At the r2SCAN+rVV10 level, a substrate-free ZrO2 film 5 cation layers thick, cut parallel to the (111) plane of the monoclinic P21/c crystal (F substituted for O at 2 F per O, 4 O replaced per 49 Å² on each face) (remark: not checked against measurements) shows a mean nearest-neighbor cation–anion distance in cation layer 1 from the surface (two-face average) of 2.099 Å, a mean nearest-neighbor cation–anion distance in cation layer 2 from the surface (two-face average) of 2.144 Å and a mean nearest-neighbor cation–anion distance in cation layer 3 from the surface (two-face average) of 2.142 Å.